Computed values

1. ordered Sc₀.₅In₀.₅N [P4/nmm]: PET-OMat-S (machine-learned potential) B_0 177 GPa